Calculated properties

According to PBEsol+D3(BJ), PbGeO₄ in I4̄m2, No. 119 has a density of states within about 0.2 eV of the Fermi energy of 0.101 states/eV per atom.